Relaxed structures from a DFT study of interstitial O near the interface of amorphous HfO2 on amorphous In3GaZn2O8

They can include metastable forms and reference structures, such as a clean host or a free molecule. Learned potentials proposed many of the starting structures, and made any amorphous part.

A periodic cell (Ga10Hf40In30O161Zn20, charge +2), relaxed in r2SCAN:
261
Lattice="11 0 0 0 11 0 0 0 26.6804" pbc="T T T"
O 7.922 0.965 0.016
In 1.72 9.253 0.241
O 4.365 5.76 0.32
O 5.04 0.07 0.537
O 3.468 8.278 0.719
Ga 0.87 4.085 0.765
In 9.661 1.844 0.947
O 10.539 5.404 0.935
Zn 5.043 1.945 1.052
O 0.391 7.814 1.149
O 7.013 5.319 1.425
Zn 6.912 7.402 1.425
O 7.457 9.648 1.455
O 8.852 7.344 1.59
In 9.636 9.394 1.787
In 1.929 0.97 1.933
O 0.593 2.606 1.944
In 4.862 9.512 1.912
O 0.727 10.246 1.897
O 1.965 5.066 1.994
Zn 7.232 0.478 2.091
In 3.656 6.534 2.093
In 8.887 5.264 2.341
O 3.572 2.204 2.411
Ga 0.732 6.46 2.421
O 9.242 0.42 2.482
O 6.392 2.294 2.525
Zn 5.93 4.15 2.46
O 9.129 3.195 2.767
O 5.391 7.644 2.754
O 3.161 10.463 2.976
O 2.112 7.369 3.295
Zn 3.052 3.833 3.352
O 4.61 5.082 3.443
O 5.857 10.727 3.441
Zn 4.372 0.888 3.712
O 10.481 5.946 3.669
In 1.528 9.281 3.669
O 10.253 9.11 3.888
Zn 7.723 2.418 3.966
In 10.969 3.349 3.981
O 7.859 5.612 4.245
O 0.754 1.254 4.341
In 9.936 0.145 4.515
In 9.221 7.389 4.646
O 1.756 4.071 4.732
In 5.756 6.595 4.652
O 7.27 8.093 4.906
O 7.999 0.728 4.968
O 4.101 2.955 5.199
In 6.628 9.969 5.237
O 3.668 1.669 5.373
O 9.743 3.62 5.629
O 7.013 3.1 5.711
O 3.806 6.914 5.651
O 1.813 9.414 5.734
Ga 8.073 4.653 5.855
In 2.613 5.253 6.197
O 4.684 9.728 6.184
In 1.556 0.973 6.277
O 6.268 5.484 6.367
O 10.589 0 6.531
O 9.908 7.869 6.545
Ga 3.301 8.486 6.454
Zn 5.406 3.586 6.755
In 7.583 1.431 6.994
Zn 0.272 9.142 6.958
O 7.353 10.36 7.161
O 5.511 1.597 7.413
Ga 4.538 0.045 7.473
O 8.803 5.269 7.462
O 1.03 5.464 7.482
In 10.577 3.926 7.649
O 3.853 4.309 7.557
O 2.753 0.252 7.819
O 0.86 2.199 7.898
Ga 9.152 7.004 7.939
O 9.078 2.32 8.072
Zn 6.343 6.028 8.181
O 2.774 8.101 8.188
In 10.287 0.573 8.566
O 7.542 7.514 8.738
O 6.317 4.038 8.79
O 0.454 9.745 8.839
Zn 1.469 6.695 8.951
In 7.06 9.626 9.05
O 5.002 10.398 9.186
O 10.424 7.007 9.29
Zn 2.101 1.941 9.355
In 2.534 9.737 9.529
Zn 5.498 1.402 9.569
In 4.331 4.448 9.628
O 7.331 1.182 9.669
In 8.041 3.374 9.736
O 9.04 10.017 9.727
O 10.064 4.225 9.792
O 5.278 6.408 9.84
O 3.966 2.416 9.872
O 2.637 5.654 10.221
Ga 10.483 8.786 10.251
O 10.427 1.19 10.523
O 2.281 0.439 10.697
O 1.352 8.05 10.701
Ga 9.8 5.892 10.775
In 7.007 7.057 11.007
In 3.758 7.184 11.125
O 6.573 9.101 11.067
O 1.651 2.954 11.184
O 8.006 5.245 11.15
In 8.532 0.556 11.263
O 9.142 7.656 11.328
O 3.606 9.186 11.45
In 10.6 3.021 11.606
Ga 5.183 10.081 11.735
O 8.483 2.681 11.756
Zn 0.757 0.373 11.854
In 3.526 1.906 11.918
O 4.071 4.087 12.043
O 5.421 0.884 12.127
In 2.024 4.79 12.099
O 10.785 9.681 12.069
O 10.868 5.237 12.173
O 5.407 6.782 12.544
In 1.31 8.326 12.796
Zn 8.049 4.2 12.901
O 8.005 10.656 13.018
O 2.613 6.605 13.135
In 9.125 8.789 13.114
O 10.81 1.492 13.162
Ga 4.985 5.107 13.249
O 2.603 0.976 13.549
O 5.209 9.854 13.683
O 6.391 4.092 13.783
O 1.234 3.919 13.941
O 10.695 7.487 13.873
Zn 5.876 8.017 14.038
O 7.723 7.675 14.063
Hf 6.385 0.437 14.265
O 9.205 4.558 14.407
Hf 10.966 5.57 14.381
Zn 3.362 10.376 14.37
O 2.252 8.763 14.643
Zn 9.812 0.709 14.726
Hf 1.196 2.028 14.695
O 4.316 5.308 14.981
O 5.198 1.931 15.075
O 8.097 0.434 15.396
Hf 3.137 7 15.352
O 0.511 10.937 15.38
Zn 8.294 6.721 15.584
O 10.452 2.421 15.676
O 4.892 7.991 15.69
Hf 5.82 3.91 15.767
O 1.486 5.914 15.813
O 2.474 2.381 16.222
O 5.867 10.768 16.169
O 9.997 5.947 16.25
O 3.124 10.718 16.302
O 7.482 2.801 16.363
Hf 9.255 3.858 16.439
O 6.946 5.46 16.381
Hf 1.367 9.734 16.702
Hf 4.343 1.216 16.854
O 7.65 7.958 17.046
Hf 5.822 8.945 17.222
Hf 7.801 0.928 17.337
O 4.666 3.412 17.338
O 2.498 7.836 17.265
O 10.805 8.293 17.374
O 0.146 4.12 17.587
Hf 0.655 6.42 17.652
O 9.496 10.699 17.662
Hf 2.027 3.325 17.911
O 9.243 2.098 18.245
O 8.632 4.66 18.214
O 5.952 1.284 18.311
Hf 9.053 8.819 18.34
Hf 7.08 6.033 18.354
O 5.318 7.397 18.435
O 4.505 9.918 18.529
O 7.238 10.044 18.524
O 1.298 10.677 18.483
O 3.369 1.888 18.673
O 2.196 5.193 18.708
O 0.899 2.147 19.123
Hf 10.491 0.576 19.241
Hf 5.246 3.006 19.444
Hf 10.066 3.694 19.437
O 5.992 4.821 19.351
Hf 3.62 8.164 19.39
O 10.692 5.886 19.498
O 8.353 7.2 19.489
O 1.507 7.735 19.74
O 10.023 9.497 20
Hf 5.915 10.718 20.047
Hf 2.511 0.685 20.096
O 6.835 2.432 20.504
Hf 1.544 5.791 20.638
O 4.527 1.052 20.727
O 9.83 1.96 20.71
O 8.725 4.513 20.732
O 3.64 6.582 20.651
O 2.731 9.722 20.742
O 5.095 9.049 20.913
O 0.645 0.197 21.01
O 0.5 4.006 21.035
O 4.295 3.698 21.137
Hf 9.311 6.359 21.137
Hf 0.716 9.085 21.194
O 7.348 10.672 21.395
O 2.309 1.937 21.719
O 0.117 6.992 21.88
Hf 7.509 3.476 21.989
Hf 0.328 2.156 22.083
O 8.046 7.623 22.093
Hf 4.416 5.5 22.211
O 6.432 5.2 22.385
O 2.276 5.644 22.533
Hf 4.161 2.162 22.65
Hf 3.915 9.149 22.596
Hf 8.217 9.534 22.67
O 1.972 8.574 22.826
O 10.229 9.416 22.798
O 4.219 0.047 23.117
O 8.887 5.373 23.086
O 6.206 2.365 23.265
O 8.904 2.614 23.293
O 4.802 7.377 23.274
O 4.05 4.066 23.623
O 0.618 0.681 23.724
O 0.451 3.26 23.817
Hf 7.288 6.579 23.794
Hf 1.364 6.87 23.819
O 7.283 8.639 24.271
O 8.617 10.92 24.283
Hf 9.743 4.211 24.55
O 3.225 1.847 24.557
Hf 7.525 1.722 24.693
Hf 10.526 10.256 24.685
O 6.149 0.19 24.946
O 10.953 5.91 24.914
O 3.754 9.213 24.859
O 5.782 5.811 24.994
O 2.818 6.309 25.054
O 0.598 8.503 25.236
Hf 4.141 0.134 25.258
Hf 1.19 1.907 25.263
O 8.084 3.501 25.529
O 8.423 6.258 25.502
Hf 3.873 4.33 25.591
Hf 4.502 7.389 25.569
Hf 7.318 9.871 26.046
O 10.848 0.582 26.2
O 10.64 3.143 26.215
O 9.317 9.145 26.213
O 5.335 3.166 26.311
O 2.207 3.495 26.313
Zn 6.791 4.709 26.296
Hf 10.05 7.108 26.356
O 2.388 0.315 26.499
O 6.031 8.327 26.577

A periodic cell (Ga10Hf40In30O161Zn20, charge +2, net moment 2 μB), relaxed in HSE06:
261
Lattice="11 0 0 0 11 0 0 0 26.6804" pbc="T T T"
O 7.938 0.997 0.023
In 1.72 9.252 0.233
O 4.375 5.786 0.316
O 5.002 0.102 0.56
O 3.469 8.298 0.705
Ga 0.863 4.091 0.755
In 9.694 1.828 0.946
Zn 5.164 1.981 0.944
O 10.539 5.406 0.918
O 0.375 7.846 1.135
O 7.052 5.272 1.439
Zn 6.927 7.377 1.415
O 7.517 9.644 1.417
O 8.865 7.327 1.568
In 1.997 0.972 1.844
In 9.663 9.376 1.78
O 1.955 5.147 1.927
In 4.899 9.485 1.871
O 0.771 10.264 1.896
O 0.664 2.611 1.976
Zn 7.308 0.431 2.139
In 3.677 6.568 2.081
O 3.591 2.275 2.32
In 8.928 5.251 2.351
Ga 0.735 6.516 2.412
O 9.299 0.411 2.478
Zn 5.953 4.158 2.495
O 6.325 2.248 2.608
O 5.404 7.63 2.747
O 9.181 3.18 2.766
O 3.211 10.526 2.944
Zn 2.983 3.926 3.163
Zn 4.596 0.97 3.35
O 2.131 7.432 3.251
O 4.601 5.078 3.449
O 5.912 10.632 3.431
O 10.506 5.986 3.654
In 1.584 9.344 3.655
O 10.267 9.097 3.872
Zn 7.791 2.427 3.971
In 0.037 3.29 4.033
O 7.893 5.607 4.236
In 9.919 0.096 4.517
O 0.729 1.215 4.468
In 9.217 7.385 4.63
O 1.869 4.031 4.715
In 5.747 6.589 4.668
O 7.994 0.684 4.942
O 7.268 8.083 4.884
O 3.732 1.588 5.302
O 4.016 2.755 5.317
In 6.616 9.934 5.263
O 9.804 3.643 5.626
O 3.77 6.935 5.65
O 7.049 3.108 5.675
O 1.774 9.442 5.739
Ga 8.093 4.647 5.846
In 2.58 5.282 6.218
O 4.681 9.71 6.219
In 1.405 0.763 6.39
O 6.312 5.536 6.369
O 9.878 7.8 6.54
Ga 3.275 8.5 6.462
O 10.457 10.907 6.573
In 7.576 1.432 6.933
Zn 5.556 3.64 6.979
Zn 0.211 9.072 6.988
O 7.302 10.372 7.181
O 5.515 1.584 7.386
Ga 4.586 0.009 7.526
O 3.833 4.316 7.516
O 8.795 5.215 7.482
O 0.992 5.439 7.482
In 10.568 3.888 7.654
O 2.787 0.235 7.812
O 0.808 2.118 7.925
Ga 9.138 6.943 7.946
O 9.044 2.294 8.056
Zn 6.304 6.075 8.181
O 2.708 8.118 8.178
In 10.196 0.55 8.61
O 7.547 7.514 8.745
O 0.412 9.745 8.844
O 6.308 4.067 8.86
Zn 1.44 6.667 8.957
In 7.073 9.613 9.069
O 5.05 10.416 9.23
O 10.402 6.992 9.3
Zn 2.077 1.929 9.373
Zn 5.501 1.428 9.582
In 4.268 4.463 9.582
In 2.47 9.71 9.557
O 7.335 1.238 9.729
In 8.04 3.369 9.748
O 10.046 4.205 9.798
O 5.241 6.416 9.837
O 9.014 10.025 9.762
O 3.949 2.433 9.871
O 2.619 5.665 10.245
Ga 10.456 8.775 10.274
O 10.396 1.183 10.547
O 2.264 0.424 10.699
O 1.307 8.069 10.717
Ga 9.785 5.88 10.784
In 6.983 7.037 10.993
O 6.561 9.07 11.071
O 1.633 2.95 11.184
O 8 5.254 11.159
In 3.755 7.164 11.161
In 8.509 0.587 11.304
O 9.129 7.652 11.328
O 3.609 9.164 11.402
In 10.594 3.015 11.613
Ga 5.17 10.075 11.707
O 8.494 2.703 11.78
Zn 0.735 0.368 11.867
In 3.514 1.908 11.91
O 5.391 0.874 12.116
O 4.037 4.076 12.067
In 2.011 4.778 12.106
O 10.761 9.675 12.097
O 10.86 5.225 12.171
O 5.402 6.757 12.547
In 1.269 8.301 12.806
Zn 8.03 4.207 12.916
O 7.978 10.648 13.019
O 2.604 6.606 13.122
In 9.098 8.78 13.103
O 10.81 1.501 13.175
Ga 4.958 5.091 13.261
O 2.601 0.99 13.542
O 5.187 9.853 13.663
O 6.369 4.088 13.79
O 1.229 3.924 13.94
O 10.667 7.469 13.866
Zn 5.862 8.019 14.024
O 7.714 7.714 14.098
Hf 6.371 0.423 14.264
O 9.188 4.572 14.423
Hf 10.953 5.558 14.381
Zn 3.343 10.377 14.365
O 2.233 8.761 14.627
Hf 1.195 2.03 14.697
Zn 9.813 0.734 14.76
O 4.31 5.315 14.993
O 5.205 1.926 15.084
O 8.084 0.453 15.394
Hf 3.125 7.007 15.353
O 0.515 10.953 15.398
Zn 8.289 6.725 15.592
O 10.463 2.447 15.681
O 4.88 7.993 15.686
Hf 5.822 3.912 15.774
O 1.477 5.915 15.803
O 2.474 2.383 16.228
O 5.86 10.761 16.166
O 10.001 5.947 16.253
O 3.12 10.719 16.301
O 7.48 2.808 16.379
O 6.948 5.456 16.393
Hf 9.251 3.865 16.451
Hf 1.367 9.739 16.708
Hf 4.339 1.222 16.852
O 7.646 7.95 17.069
O 2.474 7.838 17.245
Hf 5.818 8.94 17.218
Hf 7.796 0.935 17.336
O 4.671 3.399 17.337
O 10.796 8.297 17.383
O 0.142 4.129 17.599
Hf 0.644 6.418 17.639
O 9.482 10.704 17.671
Hf 2.02 3.328 17.911
O 9.247 2.101 18.245
O 8.638 4.67 18.222
O 5.948 1.279 18.314
Hf 7.085 6.033 18.361
O 5.315 7.401 18.435
Hf 9.047 8.825 18.35
O 4.507 9.911 18.528
O 7.229 10.045 18.52
O 1.293 10.685 18.486
O 3.368 1.9 18.675
O 2.186 5.198 18.7
O 0.902 2.151 19.127
Hf 10.491 0.585 19.239
O 5.988 4.818 19.34
Hf 5.25 3.005 19.443
Hf 10.064 3.7 19.44
Hf 3.637 8.167 19.41
O 10.699 5.901 19.506
O 8.356 7.206 19.502
O 1.527 7.747 19.755
O 10.03 9.51 19.999
Hf 5.905 10.714 20.036
Hf 2.507 0.696 20.093
O 6.833 2.435 20.509
Hf 1.547 5.803 20.631
O 3.642 6.567 20.644
O 4.524 1.051 20.722
O 9.837 1.967 20.708
O 8.728 4.521 20.738
O 2.729 9.738 20.75
O 5.078 9.04 20.904
O 0.647 0.21 21.005
O 0.501 4.014 21.032
O 4.313 3.697 21.145
Hf 9.321 6.362 21.136
Hf 0.72 9.096 21.19
O 7.329 10.647 21.391
O 2.317 1.942 21.719
O 0.126 7.003 21.882
Hf 7.505 3.483 21.987
Hf 0.336 2.165 22.072
O 8.065 7.629 22.102
Hf 4.414 5.504 22.211
O 6.434 5.212 22.387
O 2.28 5.655 22.528
Hf 4.171 2.167 22.645
Hf 3.912 9.159 22.595
Hf 8.215 9.54 22.676
O 1.974 8.583 22.823
O 10.228 9.427 22.798
O 4.242 0.053 23.118
O 8.891 5.376 23.085
O 6.214 2.369 23.268
O 8.9 2.626 23.292
O 4.794 7.386 23.262
O 4.049 4.071 23.622
O 0.616 0.692 23.716
O 0.447 3.261 23.817
Hf 7.296 6.584 23.78
Hf 1.367 6.88 23.81
O 7.281 8.642 24.272
O 8.619 10.921 24.289
Hf 9.747 4.219 24.544
O 3.231 1.843 24.551
Hf 7.537 1.737 24.696
Hf 10.538 10.259 24.677
O 3.765 9.221 24.84
O 10.957 5.921 24.907
O 6.16 0.208 24.983
O 5.787 5.843 24.989
O 2.832 6.319 25.046
Hf 4.151 0.136 25.245
Hf 1.198 1.916 25.245
O 0.622 8.516 25.228
O 8.101 3.512 25.521
O 8.425 6.255 25.491
Hf 3.864 4.37 25.581
Hf 4.514 7.408 25.557
Hf 7.354 9.876 26.044
O 10.864 0.587 26.191
O 10.653 3.136 26.227
O 9.342 9.14 26.189
O 5.362 3.224 26.259
O 2.213 3.503 26.308
Zn 6.817 4.741 26.284
Hf 10.042 7.102 26.356
O 2.386 0.301 26.464
O 6.019 8.36 26.594

A periodic cell (Ga10Hf40In30O161Zn20, charge +1, net moment 1 μB), relaxed in HSE06:
261
Lattice="11 0 0 0 11 0 0 0 26.6804" pbc="T T T"
In 1.725 9.236 0.248
O 4.366 5.778 0.314
O 5.04 0.059 0.524
O 3.48 8.282 0.696
Ga 0.856 4.079 0.764
O 10.527 5.395 0.92
In 9.672 1.828 0.951
Zn 5.112 1.93 1.041
O 0.4 7.807 1.127
O 7.049 5.288 1.431
Zn 6.915 7.372 1.413
O 7.475 9.672 1.441
O 8.861 7.347 1.557
In 9.632 9.392 1.786
In 1.954 0.949 1.861
O 0.632 2.585 1.941
O 1.96 5.099 1.946
In 4.887 9.498 1.894
O 0.724 10.239 1.88
In 3.67 6.541 2.089
Zn 7.263 0.441 2.213
O 3.579 2.193 2.361
In 8.917 5.263 2.354
Ga 0.743 6.476 2.411
O 9.273 0.418 2.482
O 6.414 2.277 2.54
Zn 5.963 4.145 2.49
O 5.395 7.633 2.743
O 9.187 3.197 2.77
O 3.152 10.438 2.9
Zn 3.043 3.848 3.251
O 2.127 7.4 3.253
O 4.613 5.077 3.432
O 5.837 10.676 3.474
Zn 4.368 0.872 3.623
O 10.487 6.005 3.65
In 1.536 9.296 3.654
O 10.255 9.108 3.881
Zn 7.776 2.442 3.975
In 0.019 3.303 4.018
O 7.886 5.618 4.238
O 0.722 1.237 4.409
In 9.934 0.121 4.524
In 9.211 7.393 4.645
O 1.816 4.081 4.694
In 5.744 6.592 4.664
O 8.001 0.689 4.939
O 7.262 8.098 4.876
O 3.546 1.491 5.32
O 4.005 2.72 5.283
In 6.614 9.95 5.271
O 9.785 3.649 5.623
O 3.774 6.919 5.642
O 7.043 3.103 5.684
O 1.804 9.428 5.725
Ga 8.068 4.652 5.854
In 2.594 5.241 6.218
In 1.523 0.869 6.33
O 4.696 9.692 6.254
O 6.303 5.521 6.353
O 9.884 7.837 6.548
Ga 3.284 8.478 6.463
O 10.553 10.956 6.553
In 7.58 1.446 6.936
Zn 5.442 3.585 6.887
Zn 0.246 9.11 6.965
O 7.355 10.378 7.174
O 5.519 1.575 7.403
Ga 4.551 0.022 7.525
O 8.796 5.233 7.479
O 0.99 5.446 7.469
In 10.57 3.899 7.634
O 3.852 4.408 7.58
O 2.763 0.203 7.868
O 0.847 2.153 7.905
Ga 9.147 6.961 7.944
O 9.065 2.294 8.053
Zn 6.309 6.029 8.173
O 2.716 8.107 8.186
In 10.245 0.563 8.577
O 7.543 7.51 8.739
O 0.411 9.738 8.848
O 6.312 4.049 8.853
Zn 1.456 6.658 8.94
In 7.08 9.617 9.052
O 5.074 10.432 9.234
O 10.411 6.995 9.301
Zn 2.096 1.925 9.367
Zn 5.517 1.457 9.538
In 4.293 4.469 9.609
In 2.466 9.715 9.552
O 7.345 1.256 9.731
In 8.047 3.375 9.738
O 10.052 4.212 9.794
O 5.256 6.421 9.845
O 9.02 10.033 9.756
O 3.957 2.435 9.882
O 2.624 5.676 10.261
Ga 10.458 8.78 10.267
O 10.415 1.188 10.527
O 2.273 0.427 10.716
O 1.312 8.08 10.729
Ga 9.793 5.884 10.781
In 6.991 7.044 10.974
O 6.58 9.079 11.072
O 1.645 2.957 11.19
O 8.008 5.261 11.164
In 3.762 7.178 11.152
In 8.526 0.585 11.283
O 9.135 7.657 11.327
O 3.622 9.175 11.394
In 10.605 3.018 11.594
Ga 5.184 10.092 11.679
O 8.512 2.705 11.777
Zn 0.735 0.369 11.858
In 3.522 1.906 11.91
O 5.404 0.88 12.143
O 4.046 4.08 12.073
In 2.019 4.785 12.11
O 10.758 9.684 12.101
O 10.867 5.232 12.173
O 5.406 6.764 12.547
In 1.267 8.307 12.808
Zn 8.039 4.207 12.909
O 7.99 10.665 13.014
O 2.603 6.612 13.139
In 9.095 8.788 13.096
O 10.82 1.506 13.168
Ga 4.97 5.1 13.261
O 2.616 1.001 13.556
O 5.192 9.854 13.655
O 6.38 4.096 13.793
O 1.234 3.929 13.945
O 10.665 7.476 13.87
Zn 5.863 8.027 14.018
O 7.717 7.735 14.111
Hf 6.372 0.426 14.248
O 9.191 4.579 14.422
Hf 10.957 5.564 14.378
Zn 3.353 10.378 14.36
O 2.233 8.77 14.628
Zn 9.813 0.737 14.743
Hf 1.199 2.033 14.691
O 4.315 5.316 14.993
O 5.212 1.931 15.086
Hf 3.124 7.008 15.344
O 8.085 0.461 15.389
O 0.513 10.955 15.396
Zn 8.294 6.728 15.592
O 10.462 2.448 15.675
O 4.88 7.995 15.683
Hf 5.824 3.914 15.774
O 1.48 5.916 15.804
O 2.475 2.384 16.228
O 5.862 10.762 16.163
O 10.005 5.951 16.253
O 3.124 10.721 16.3
O 7.484 2.814 16.381
Hf 9.257 3.867 16.447
O 6.948 5.462 16.391
Hf 1.371 9.741 16.703
Hf 4.343 1.224 16.85
O 7.646 7.951 17.071
O 2.47 7.84 17.239
Hf 5.817 8.942 17.215
Hf 7.797 0.937 17.331
O 4.67 3.401 17.336
O 10.796 8.3 17.383
O 0.147 4.128 17.596
Hf 0.65 6.424 17.64
O 9.48 10.705 17.67
Hf 2.024 3.329 17.91
O 9.25 2.102 18.24
O 8.642 4.673 18.216
O 5.95 1.281 18.313
Hf 7.089 6.035 18.36
O 5.317 7.403 18.435
Hf 9.048 8.826 18.352
O 4.508 9.911 18.528
O 7.228 10.046 18.518
O 1.295 10.688 18.482
O 3.37 1.9 18.675
O 2.191 5.199 18.7
O 0.905 2.152 19.123
Hf 10.493 0.586 19.236
O 5.987 4.819 19.331
Hf 5.252 3.007 19.448
Hf 10.066 3.701 19.437
Hf 3.643 8.168 19.42
O 10.701 5.901 19.501
O 8.358 7.207 19.502
O 1.532 7.747 19.754
O 10.031 9.511 19.997
Hf 5.905 10.714 20.037
Hf 2.507 0.698 20.096
O 6.837 2.443 20.507
Hf 1.548 5.803 20.633
O 4.525 1.052 20.721
O 9.84 1.967 20.702
O 8.725 4.52 20.726
O 3.646 6.567 20.652
O 2.729 9.74 20.75
O 5.077 9.039 20.904
O 0.646 0.21 21.003
O 0.499 4.015 21.029
O 4.313 3.699 21.147
Hf 9.321 6.358 21.14
Hf 0.721 9.095 21.195
O 7.33 10.64 21.387
O 2.313 1.945 21.717
O 0.127 7 21.877
Hf 7.507 3.49 21.993
Hf 0.33 2.166 22.079
O 8.066 7.621 22.101
Hf 4.413 5.503 22.227
O 6.432 5.213 22.388
O 2.276 5.651 22.529
Hf 3.914 9.155 22.605
Hf 4.17 2.165 22.652
Hf 8.222 9.534 22.673
O 1.977 8.578 22.823
O 10.237 9.417 22.795
O 4.23 0.053 23.113
O 8.887 5.368 23.073
O 6.212 2.37 23.257
O 8.908 2.625 23.281
O 4.803 7.382 23.263
O 4.051 4.065 23.63
O 0.61 0.693 23.712
O 0.443 3.265 23.815
Hf 7.296 6.584 23.794
Hf 1.367 6.877 23.819
O 7.295 8.641 24.269
O 8.631 10.918 24.263
O 3.226 1.841 24.553
Hf 9.737 4.226 24.555
Hf 7.547 1.719 24.68
Hf 10.536 10.258 24.684
O 3.777 9.217 24.836
O 6.162 0.2 24.944
O 10.959 5.92 24.909
O 5.788 5.826 24.993
O 2.831 6.317 25.04
Hf 1.187 1.917 25.247
O 0.615 8.515 25.231
Hf 4.152 0.134 25.252
O 8.069 3.513 25.494
O 8.441 6.241 25.478
Hf 3.861 4.349 25.597
Hf 4.515 7.4 25.571
Hf 7.334 9.892 26.06
O 10.864 0.588 26.185
O 10.628 3.134 26.215
O 9.33 9.15 26.2
O 5.314 3.193 26.327
O 2.192 3.504 26.295
Zn 6.782 4.7 26.3
Hf 10.044 7.109 26.365
O 2.389 0.289 26.472
O 6.042 8.334 26.575
O 7.96 0.981 26.652
